{"compound": "Ti2CrCN2", "space_group": "I4mm", "system": "neutral Cr vacancy, cell size N_atoms = 30", "method": "PBEsol", "remark": "not the ground state", "density of states N(E) averaged over approximately EF ± 0.4 eV [states/eV per atom]": 0.356, "spin polarization ratio near the Fermi energy [%]": 22.65, "net μ_spin per cell [Bohr magnetons]": 8.398, "maximum atom-resolved spin moment [Bohr magnetons]": 1.807}
{"compound": "ScZrCu10", "space_group": "Pmmm", "system": "neutral Cu vacancy (site 1 of 5), 24-atom cell", "method": "PBEsol", "density of states N(E) averaged over approximately EF ± 0.4 eV [states/eV per atom]": 0.634}
{"compound": "ordered YZn2Ga0.5Al1.5", "space_group": "P-4m2", "method": "BLYP", "density of states N(E) averaged over approximately EF ± 0.4 eV [states/eV per atom]": 0.250}
{"compound": "ScRhIn5", "space_group": "P4/mmm", "method": "GAM", "density of states N(E) averaged over approximately EF ± 0.4 eV [states/eV per atom]": 0.363}